Compound; Case; Theory; Remark; Energy gain per atom on clustering of isolated adatoms (positive if clustering is favorable) [eV]; Binding energy of one atom to the rest of the adsorbed cluster, relative to an isolated adatom (positive if bound) [eV]; Energy per atom relative to the bulk metal [eV]; Average binding energy per atom of the supported cluster, free-atom reference (positive = bound) [eV]; Fragmentation energy into adsorbed clusters of 4 and 2 atoms [eV]; Fragmentation energy into adsorbed clusters of 3 and 3 atoms [eV]
platinum cluster (n = 6) on a bare TiN(100) substrate; best structure from the search, no reaction with the substrate; RPBE; "the same calculation in r2SCAN+rVV10 missed its lab check; a larger cell may hold a lower, longer shape"; 0.68; 1.19; 0.72; 4.11; 1.50; 1.03